## Hf6CN2 in P-31m, #162, dysprosium dissolved at low concentration
DFT (r2SCAN) results
solution energy of Dy: 0.79 eV
Dy solution enthalpy at saturation: 0.93 eV
Dy solute misfit volume ΔV: 5.2 Å^3